Calculated properties

Within BEEF-vdW, NbCrCo intermetallic (space group Imma) (3 GPa) is found to have a volume per atom of 13.1 Å³ per atom.